First-principles data

With PBE, we obtain for Co5Cu (P-3m1) (-1.6% biaxial strain in the (0001) plane) a density of states within about 0.2 eV of the Fermi level of 1.034 states/eV per atom, a spin polarisation near the Fermi level of -69.48 %, a largest spin moment on one atom of 1.644 μB and a mean in-plane stress, positive in tension of -7.574 GPa.